{"formula": "amorphous Si2N2O with one added Zn atom", "case": "charge state 0, averaged over the lowest-energy site in each cell", "xc": "DD-PBE0 on r²SCAN geometries", "remark": "not checked against measurements; a learned potential made the glass; the guest binds to a flaw of the glass in some cells; the glass settled further in some cells", "E_sol vs. isolated Zn atom [eV]": -0.39}
{"formula": "amorphous Zr2Al2O7 with one added Co atom", "case": "charge state +1, E_F at midgap, averaged over the lowest-energy site of each cell", "xc": "PBEsol on r²SCAN geometries", "remark": "not checked against measurements; a learned potential made the glass", "solution energy referenced to bulk Co [eV]": 1.66, "E_sol vs. isolated Co atom [eV]": -4.16}
{"formula": "hafnium (Hf)", "sg": "P63/mmc, no. 194", "case": "Cl in an interstitial position, most favorable site, Cl 6-fold coordinated to Hf, μ_Cl referenced to HCl consumed and H2 formed", "xc": "RPBE on rescaled r²SCAN geometries", "remark": "not checked against measurements", "dissolution energy neglecting zero-point vibrations [eV]": 0.85, "impurity solution energy after r2SCAN zero-point correction [eV]": 0.87}
{"formula": "iridium monosilicide (IrSi)", "sg": "Pnma, no. 62", "case": "substitutional Cd on the Si site, chemical potentials bounded by the elemental phases or spontaneous vacancy formation, competing compounds not considered", "xc": "RPBE on r²SCAN geometries", "remark": "not checked against measurements", "heat of solution of bulk cadmium at the Ir-rich limit [eV]": 1.46, "heat of solution of bulk cadmium at the Si-rich limit [eV]": 2.79}
{"formula": "interstitial W atom in borosilicate glass with a B:Si ratio of 4:15", "case": "charge state +2, E_F at midgap, averaged over the lowest-energy site of each cell", "xc": "HSE06 on r²SCAN geometries", "remark": "not checked against measurements; the glass is a bond-switching model", "E_sol vs. isolated W atom [eV]": -0.87}
{"formula": "titanium disilicide (TiSi2)", "sg": "Cmcm, no. 63", "case": "substitutional Zr on the Si site, lowest-energy inequivalent site, rich limits bounded by the elemental phases or spontaneous vacancy formation, competing compounds not considered", "xc": "RPBE on r²SCAN geometries", "remark": "not checked against measurements", "heat of solution of bulk zirconium at the Ti-rich limit [eV]": 0.22, "heat of solution of bulk zirconium at the Si-rich limit [eV]": 0.91}
{"formula": "a-Al3O3N", "case": "one Kr atom, most stable site in a single supercell, center 1.56 Å from the nearest unperturbed host atom, shortest guest–host distance d(Kr–O) = 2.78 Å", "xc": "r²SCAN+rVV10", "remark": "not checked against measurements; a learned potential made the glass; bonds of the glass change", "dissolution energy (referenced to the free gas, negative if favorable) [eV]": 2.22, "ΔZPE of dissolution [eV]": 0.03}
{"formula": "a-TiSi2O6", "case": "one Ne atom, most stable site in a single supercell, center 2.75 Å from the nearest unperturbed host atom, shortest guest–host distance d(Ne–O) = 2.86 Å", "xc": "r²SCAN+rVV10", "remark": "not checked against measurements; a learned potential made the glass; bonds of the glass change; counted from a lower form of the glass", "dissolution energy (referenced to the free gas, negative if favorable) [eV]": -0.15, "ΔZPE of dissolution [eV]": 0.01}
{"formula": "Ta2AlC", "sg": "P63/mmc, no. 194", "case": "substitutional Au on the Al site", "xc": "optB86b-vdW on r²SCAN geometries", "remark": "not checked against measurements", "Au impurity formation energy, referenced to bulk Au and bulk Al [eV]": 0.37}
{"formula": "MoP", "sg": "P-6m2", "case": "Bi on P's site", "xc": "RPBE on r²SCAN geometries", "remark": "not checked against measurements", "Bi impurity formation energy, referenced to bulk Bi and bulk P [eV]": 4.55}
{"formula": "ditantalum nitride (Ta2N)", "sg": "P-31m, no. 162", "case": "V_N–S complex, symmetry-distinct N site of lowest energy, S–Ta coordination number 6, vacancy creation included, S2 gas and elemental N as reservoirs", "xc": "RPBE on rescaled r²SCAN geometries", "remark": "not checked against measurements", "dissolution energy neglecting zero-point vibrations [eV]": 2.55, "impurity solution energy after r2SCAN zero-point correction [eV]": 2.62}
{"formula": "titanium diboride (TiB2)", "sg": "P6/mmm, no. 191", "case": "C in an interstitial position, stablest configuration, C reservoir: diamond", "xc": "PBEsol on rescaled r²SCAN geometries", "remark": "not checked against measurements", "dissolution energy neglecting zero-point vibrations [eV]": 6.01}
{"formula": "amorphous GeO2 with one added La atom", "case": "charge state +3, E_F at midgap, averaged over the lowest-energy site of each cell", "xc": "r2SCAN", "remark": "not checked against measurements; a learned potential made the glass", "solution energy referenced to bulk La [eV]": -5.59, "E_sol vs. isolated La atom [eV]": -9.52}
{"formula": "NbC", "sg": "Fm-3m", "case": "Mn on C's site", "xc": "RPBE on r²SCAN geometries", "remark": "not checked against measurements; the ideal crystal is unstable in this method", "dissolution energy of Mn with bulk Mn and diamond as reference states [eV]": 4.34}
{"formula": "amorphous Ta3N5 with one added W atom", "case": "charge state +4, E_F at midgap, averaged over the lowest-energy site of each cell", "xc": "r2SCAN", "remark": "not checked against measurements; a learned potential made the glass; charge or spin leaves the guest in some cells; the glass settled further in some cells; an electronic state is unsure", "solution energy referenced to bulk W [eV]": -3.60, "E_sol vs. isolated W atom [eV]": -11.52}
{"formula": "trinickel aluminide (Ni3Al)", "sg": "Pm-3m, no. 221", "case": "V_Ni–P complex, P with 8 Ni and 4 Al neighbors, including Ni vacancy formation, chemical potentials from gaseous P2 for P and the pure element for Ni", "xc": "PBEsol on rescaled r²SCAN geometries", "remark": "not checked against measurements; run without spin, though r2SCAN would give the crystal moments", "dissolution energy neglecting zero-point vibrations [eV]": -2.40, "impurity solution energy after r2SCAN zero-point correction [eV]": -2.38}
{"formula": "zirconium disilicide (ZrSi2)", "sg": "Cmcm, no. 63", "case": "S in an interstitial position, energetically most favorable site, S supplied by H2S precursor, H2 given off", "xc": "PBEsol on rescaled r²SCAN geometries", "remark": "not checked against measurements", "dissolution energy neglecting zero-point vibrations [eV]": 3.26, "impurity solution energy after r2SCAN zero-point correction [eV]": 3.16}
{"formula": "amorphous Zn2SiO4 with one added Ag atom", "case": "charge state -1, E_F at midgap, averaged over the lowest-energy site of each cell", "xc": "DD-PBE0 on r²SCAN geometries", "remark": "not checked against measurements; a learned potential made the glass", "E_sol vs. isolated Ag atom [eV]": 1.19}
{"formula": "amorphous Zr2Al2O7 with one added La atom", "case": "charge state +3, E_F at midgap, averaged over the lowest-energy site of each cell", "xc": "PBEsol on r²SCAN geometries", "remark": "not checked against measurements; a learned potential made the glass", "solution energy referenced to bulk La [eV]": -4.35, "E_sol vs. isolated La atom [eV]": -9.09}
{"formula": "Ni2Al3", "sg": "P-3m1, no. 164", "case": "substitutional Si on the Ni site", "xc": "optB86b-vdW on r²SCAN geometries", "remark": "not checked against measurements", "Si impurity formation energy, referenced to bulk Si and bulk Ni [eV]": 1.78}
{"formula": "extra Sr atom in porous OSG (SiCOH) with CH3:Si = 2:3", "case": "charge state +1, E_F at midgap, averaged over the lowest-energy site of each cell", "xc": "r²SCAN+rVV10 on r²SCAN geometries", "remark": "not checked against measurements; the glass is a bond-switching model", "solution energy referenced to bulk Sr [eV]": -0.60, "E_sol vs. isolated Sr atom [eV]": -2.57}
{"formula": "TaC", "sg": "Fm-3m", "case": "I trapped at a vacancy of C, I next to 6 Ta and 12 C, including the vacancy's formation, I taken from I2 gas, removed C referred to the pure element", "xc": "r2SCAN", "remark": "not checked against measurements; the small cell strains the trapped impurity, raising its energy", "dissolution energy neglecting zero-point vibrations [eV]": 9.44, "E_sol (with ZPE) [eV]": 9.48}
{"formula": "organosilicate glass (SiCOH) with CH3/Si = 1 (Si22C22O33H66 model)", "case": "one Kr atom, most stable site in a single supercell, center 2.14 Å from the nearest unperturbed host atom, shortest guest–host distance d(Kr–H) = 2.91 Å", "xc": "rev-vdW-DF2 on r²SCAN+rVV10 geometries", "remark": "not checked against measurements; the glass is a bond-switching model", "dissolution energy (referenced to the free gas, negative if favorable) [eV]": -0.18}
{"formula": "rhodium silicide (RhSi)", "sg": "Pnma, no. 62", "case": "substitutional Zr on the Rh site, chemical potentials bounded by the elemental phases or spontaneous vacancy formation, competing compounds not considered", "xc": "r2SCAN", "remark": "not checked against measurements; may not be converged with the cell's size", "heat of solution of bulk zirconium at the Rh-rich limit [eV]": 1.73, "heat of solution of bulk zirconium at the Si-rich limit [eV]": 0.04}